Calculated properties

* AlVO3 in R-3: r2SCAN+U, with HSE06's ε∞ static dielectric constant κ 16
* PbTi2O6 in C2/m: r2SCAN formation energy -2.5 eV per atom
* TlYS2 in R-3m: r2SCAN crystallographic density Dx 5.66 g/cc, energy relative to competing phases -35 meV per atom, E_coh 4.76 eV per atom
* TmMg3Au2 (11-21) surface in P-62m: r2SCAN surface energy γ 1.1 J/m^2
* Li4PbO4 in Cmcm: HSE06 theoretical bandgap energy 3.0 eV
* wurtzite-derived Zn3WN4: DD-RSH-CAM with spin-orbit coupling theoretical DD-RSH-CAM direct–fundamental gap difference Eg,dir − Eg 0.23 eV
* ordered GaSe0.5S0.5 in P-3m1: HSE06 Nv*K* for holes (HSE06) 2.7, smallest principal hole effective mass (HSE06) 0.19 mₑ, HSE06 hole effective mass along the heaviest direction 2.00 mₑ, smallest HSE06 direct gap between the top two valence bands near the band edge 0.67 eV, assured valence-band Fermi surface complexity factor Nv*K* from HSE06 2.7, assured valence-band density of states effective mass at the HSE06 level 0.91 mₑ
* Ba2SrWO6 in C2/m: HSE06 theoretical bandgap energy 4.3 eV
* ordered Mg0.5Cd0.5Se in Pna21: DD-r2SCANH with spin-orbit coupling theoretical bandgap energy 3.2 eV
* δ-Ce11O20 (112) surface: r2SCAN E_vac − EF 3.7 eV
* CeNi4Zn8 in I4/mmm: r2SCAN shear modulus μ 40 GPa, Young's modulus 108 GPa
* Ba5SiI4 (110) surface in I4/m: r2SCAN E_vac − EF 1.6 eV